According to DFT (PBEsol), C3Si4Sn3 (R3m) ((0001) in-plane biaxial strain of +2%) has a lowest q = 0 optical phonon frequency ν_opt (minus sign if imaginary) of 37.69 cm^-1.
At the HSE06+D3 level, ordered InSeBr0.5I0.5 (Cm) shows a lowest q = 0 optical phonon frequency ν_opt (minus sign if imaginary) of 26.88 cm^-1.